Simulation summary

- amorphous 61Ta₂O₅·29.5Y₂O₃·9.5TiO₂: r²SCAN+rVV10 (remark: a learned potential made the glass) electronic dielectric constant εel 4.15, static dielectric constant ε0 17.8